DFT-LDA run on orthorhombic NaScSnO4 (space group Pmc2_1, No. 26) finished: magnetization M = 0.00 μB per atom
r2SCAN meta-GGA run on hexagonal Ti20Ga9Sn6 (space group P6_3/mcm, No. 193) finished: magnetization M = 0.00 μB per atom
r2SCAN meta-GGA run on cubic Cd6InO8 (space group Fm-3m, No. 225) (remark: the magnetic order is undecided) finished: magnetization M = 0.00 μB per atom
r2SCAN meta-GGA run on tetragonal Pt3Pb3Bi4 (space group P4/m, No. 83) finished: magnetization M = 0.00 μB per atom
r²SCAN+rVV10 run on rhombohedral Sr4Ca3PbS8 (space group R-3m, No. 166) finished: magnetization M = 0.00 μB per atom
r2SCAN meta-GGA run on tetragonal FePd6Pb2 (space group I4/mmm, No. 139) (remark: the magnetic order is undecided) finished: magnetization M = 0.43 μB per atom
r2SCAN meta-GGA run on tetragonal AgReO4 (space group I4_1/a, No. 88) finished: magnetization M = 0.00 μB per atom
GGA-PBEsol run on B1 ScN finished: magnetization M = 0.00 μB per atom
r²SCAN+U run on cubic Li4Be3V3O12Cl (space group P-43n, No. 218) finished: magnetization M = 0.00 μB per atom
r2SCAN meta-GGA run on orthorhombic Hf4Si5Se (space group Cmcm, No. 63) finished: magnetization M = 0.00 μB per atom
r2SCAN meta-GGA run on orthorhombic Ba2TiO4 (space group Pnma, No. 62) finished: magnetization M = 0.00 μB per atom
r²SCAN+rVV10 run on cubic RaO (space group F-43m, No. 216) finished: magnetization M = 0.00 μB per atom
r2SCAN meta-GGA run on rhombohedral TaW8 (space group R-3, No. 148) finished: magnetization M = 0.00 μB per atom
HSEsol run on Cu3SiTe4 (space group I-42m) finished: magnetization M = 0.00 μB per atom
r²SCAN+rVV10 run on tetragonal Ba4SiTe2 (space group I-42d, No. 122) finished: magnetization M = 0.00 μB per atom
r2SCAN meta-GGA run on hexagonal Sc3Mo2Si3 (space group P6_3/mcm, No. 193) finished: magnetization M = 0.00 μB per atom
r²SCAN+rVV10 run on monoclinic NaGdMg2(BF4)8 (space group C2/m, No. 12) (remark: the magnetic order is undecided) finished: magnetization M = 0.16 μB per atom
r2SCAN meta-GGA run on W2Mn4Fe8Si4Bi5 (space group Cmmm) finished: magnetization M = 1.52 μB per atom
r2SCAN meta-GGA run on monoclinic Mn6Ge (space group C2/m, No. 12) (remark: the magnetic order is undecided) finished: magnetization M = 0.98 μB per atom
r2SCAN meta-GGA run on TiO2 (space group Cmce) finished: magnetization M = 0.00 μB per atom
r²SCAN+rVV10 run on tellurantimony (Sb2Te3) finished: magnetization M = 0.00 μB per atom
r2SCAN meta-GGA run on Ba2Sr2Ca2H7Cl4F (space group Pmm2) finished: magnetization M = 0.00 μB per atom
r2SCAN meta-GGA run on hexagonal Ti2Cu2P3 (space group P6_3/mmc, No. 194) finished: magnetization M = 0.00 μB per atom
r²SCAN+rVV10 run on Zn3Al2Sb2Te3 (space group C2) finished: magnetization M = 0.00 μB per atom
r²SCAN+U run on monoclinic LuNiO3 (space group P2_1/c, No. 14) finished: magnetization M = 0.20 μB per atom
GGA-PBEsol run on rhombohedral Sc8HfB12N2F (space group R3m, No. 160) (remark: the magnetic order is undecided) finished: magnetization M = 0.03 μB per atom
r2SCAN meta-GGA run on triclinic Cu11Se6 (space group P-1, No. 2) finished: magnetization M = 0.00 μB per atom
r2SCAN meta-GGA run on hexagonal ScMnP (space group P-62m, No. 189) finished: magnetization M = 0.97 μB per atom
r2SCAN meta-GGA run on tetragonal Mn2Os3Si (space group I4/mmm, No. 139) (remark: the magnetic order is undecided) finished: magnetization M = 1.00 μB per atom
GGA-PBEsol run on monoclinic SrLa16Au24Al7 (space group Cm, No. 8) finished: magnetization M = 0.00 μB per atom
r2SCAN meta-GGA run on trigonal KSrCaNF2 (space group P3m1, No. 156) finished: magnetization M = 0.00 μB per atom
r2SCAN meta-GGA run on hexagonal Hf2Ta2AlC3 (space group P6_3/mmc, No. 194) finished: magnetization M = 0.00 μB per atom